Computed values

[DD-PBE0 on HSE06 geometries] cubic Y2O3 (space group Ia-3), Sb on Y's site, charge -3, spin 1/2, on the Y site with 6 O at a mean 2.28 Å, about C2 symmetry, nucleus: Y with 6 O at 2.18 to 2.37 Å, 3.29 Å from the atom with the most spin, mean of 2 alike (remark: this charge is never the stable one; the isotropic part lacks core polarization): ⁸⁹Y isotropic hyperfine coupling constant = -5.81 MHz, ⁸⁹Y uniaxial hyperfine constant (A∥ − a_iso)/2 = -0.73 MHz
[r2SCAN on HSE06 geometries] monoclinic zirconium dioxide, scandium atom occupying a zirconium lattice site paired with an yttrium atom occupying a zirconium lattice site, charge -1, spin 1/2, about C1 symmetry, nucleus: Y with 7 O at 2.16 to 2.36 Å, part of the defect, 2.36 Å from the atom with the most spin (remark: this charge is never the stable one; the isotropic part lacks core polarization): ⁸⁹Y isotropic hyperfine coupling constant = 3.69 MHz, ⁸⁹Y uniaxial hyperfine constant (A∥ − a_iso)/2 = 0.14 MHz